Q: What does HSE06-D3(BJ)//r²SCAN+rVV10 with a CCSD(T) cluster correction give for the etch step (*O)2SiF2 + ClF3(g) → (*O)SiF3 + *OClF2 (ClF3 breaking the Si-O back bond; once the site has reacted with 1 HF) on α-cristobalite SiO2(101) with 4.9 F per nm² (1.63 nm² cell) (remark: not checked against measurements; other bonds change too)?
A: The reaction energy from separated reactants to product is -0.22 eV.